Calculated properties

| formula | case | theory | remark | ⁹¹Zr principal hyperfine coupling constant of smallest magnitude [MHz] | ⁹¹Zr hyperfine interaction tensor eigenvalue of second-largest magnitude [MHz] | ⁹¹Zr hyperfine interaction tensor eigenvalue of greatest magnitude [MHz] |
|---|---|---|---|---|---|---|
| monoclinic zirconium oxide | Zr-site Ta complexed with Zr-site Ga, charge -1, spin 1/2, about C1 symmetry, nucleus: Zr with 7 O at 2.04 to 2.28 Å, 3.42 Å from the atom with the most spin | HSE06 | hardly checked against measurements for such a metal; the isotropic part is numerically unsure by about 3 MHz; the isotropic part lacks core polarization | -11.4 | -12.7 | -13.6 |